Relaxed structures from a DFT study of Mg on Hf's site next to interstitial H in HfZrO4 (Pc)

They can include metastable forms and reference structures, such as a clean host or a free molecule. Learned potentials proposed many of the starting structures, and made any amorphous part.

A periodic cell (HHf23MgO96Zr24, charge -2, net moment 1 μB), relaxed in HSE06:
145
Lattice="-5.2731 -10.1022 5.0861 -5.25 5.0511 -10.1482 5.2808 -5.0511 -10.1641" pbc="T T T"
Zr -0.157 -1.21 -17.745
O -1.342 -4.812 -16.506
O -1.403 0.184 -16.487
O -0.692 -2.171 -15.894
Hf 0.174 -3.903 -15.233
Hf -2.436 -1.179 -15.207
Mg -2.339 -6.127 -15.105
O -3.847 -5.222 -13.973
O -3.815 -0.161 -13.953
O -1.184 0.191 -13.951
O -1.17 -4.808 -13.918
O -4.602 -7.958 -13.403
O -4.542 -2.854 -13.421
O 0.719 -2.865 -13.408
O -1.936 -2.16 -13.389
O -1.882 -7.217 -13.311
Zr -2.792 -8.936 -12.741
Zr -0.197 -6.252 -12.696
Zr -5.379 -6.223 -12.712
Zr -2.777 -3.91 -12.722
Zr 2.477 -3.873 -12.689
Zr -0.156 -1.196 -12.688
Zr -2.78 1.194 -12.671
O -4.039 -10.3 -11.387
O -1.375 -9.937 -11.419
O -4.033 -5.233 -11.414
O 1.222 -5.239 -11.41
O -1.412 -4.863 -11.39
O 3.843 -4.891 -11.412
O -4.04 -0.181 -11.406
O -1.422 0.185 -11.401
O -5.98 -7.245 -10.87
O -3.344 -2.862 -10.87
O 1.917 -2.867 -10.877
O -5.974 -2.201 -10.892
O -0.706 -2.191 -10.861
O -3.364 2.212 -10.872
O -3.367 -7.9 -10.847
O -0.692 -7.232 -10.818
Hf -2.454 -11.275 -10.156
Hf -5.07 -8.925 -10.151
Hf 0.187 -8.938 -10.155
Hf 0.172 -3.895 -10.155
Hf -2.448 -6.249 -10.149
Hf 2.795 -6.246 -10.145
Hf -5.062 -3.866 -10.147
Hf -2.455 -1.19 -10.143
Hf -5.085 1.163 -10.119
O -3.824 -10.283 -8.87
O -1.199 -9.919 -8.882
O -3.83 -5.24 -8.883
O 1.426 -5.234 -8.882
O -6.458 -4.878 -8.891
O -1.195 -4.875 -8.868
O 4.025 -4.874 -8.883
O -3.819 -0.189 -8.884
O -6.475 0.148 -8.89
O -1.189 0.165 -8.878
O 0.707 -7.917 -8.367
O -7.18 -2.208 -8.381
O -1.932 -12.293 -8.349
O -4.574 -7.926 -8.322
O -7.201 -7.226 -8.339
O -1.944 -7.23 -8.319
O 3.328 -7.248 -8.338
O -4.549 -2.877 -8.339
O 0.707 -2.874 -8.347
O -1.923 -2.188 -8.334
O -4.592 2.111 -8.289
Zr -8.035 -3.881 -7.666
Zr -0.154 -11.28 -7.607
Zr 2.481 -8.967 -7.576
Zr -2.796 -8.926 -7.598
Zr -0.153 -6.258 -7.608
Zr -5.424 -6.241 -7.597
Zr -2.79 -3.876 -7.607
Zr 2.474 -3.872 -7.614
Zr -0.151 -1.192 -7.611
Zr -2.797 1.173 -7.597
Zr -5.457 -1.197 -7.544
O 1.124 -10.183 -6.424
O -4.072 -10.283 -6.326
O -1.463 -9.95 -6.335
O -9.31 -5.175 -6.318
O -4.058 -5.235 -6.335
O 1.211 -5.231 -6.337
O -6.705 -4.856 -6.34
O -1.416 -4.873 -6.329
O -4.013 -0.213 -6.324
O -1.398 0.179 -6.327
O -0.706 -12.318 -5.799
O -3.368 -7.91 -5.786
O 1.917 -7.889 -5.791
O -0.729 -7.258 -5.805
O -6.004 -7.248 -5.801
O -3.316 -2.88 -5.779
O 1.911 -2.862 -5.802
O -8.57 -2.758 -5.815
O -5.948 -2.217 -5.812
O -0.709 -2.194 -5.799
O -3.35 2.184 -5.791
H -8.033 -3.265 -5.156
Hf -2.466 -11.294 -5.066
Hf -5.106 -8.926 -5.064
Hf 0.19 -8.949 -5.074
Hf -2.455 -6.234 -5.072
Hf 0.175 -3.877 -5.071
Hf -5.087 -3.849 -5.065
Hf -2.451 -1.179 -5.063
Hf 0.148 -13.997 -5.013
Hf -7.74 -6.202 -5.042
O -3.838 -10.289 -3.805
O -1.219 -9.922 -3.816
O -9.21 -5.407 -3.755
O -3.816 -5.246 -3.802
O -6.437 -4.925 -3.811
O -1.193 -4.881 -3.809
O -3.828 -0.18 -3.804
O -1.19 0.17 -3.795
O -1.94 -12.282 -3.264
O -4.566 -7.936 -3.259
O -7.2 -7.257 -3.257
O -1.934 -7.235 -3.265
O -4.545 -2.883 -3.263
O 0.694 -2.866 -3.262
O -1.919 -2.184 -3.257
Zr -2.788 -8.926 -2.535
Zr -5.421 -6.244 -2.518
Zr -0.149 -6.24 -2.534
Zr -2.792 -3.874 -2.538
Zr -0.16 -1.184 -2.504
O -4.044 -10.293 -1.26
O -1.409 -9.922 -1.272
O -4.034 -5.249 -1.267
O -1.41 -4.866 -1.265
O -3.357 -7.925 -0.716
O -5.99 -7.257 -0.706
O -3.354 -2.876 -0.728
O -0.725 -2.194 -0.7
Hf -2.447 -11.29 -0.014
Hf -5.096 -8.934 0.013
Hf -2.456 -6.225 -0.007
O -3.843 -5.251 1.25
O -3.838 -10.297 1.264
O -4.565 -7.932 1.827
